{"compound": "freestanding HfO₂ membrane with (011) faces and 8 cation layers, derived from the polar oIII polymorph (Pca2_1)", "system": "polar c axis, coverage of 2 H₂O per 37 Å² on each face", "method": "r2SCAN on r2SCAN+rVV10 geometries", "remark": "not checked against measurements", "bulk energy difference ΔE, parent phase minus monoclinic (P21/c) phase [meV per cation]": 61.7}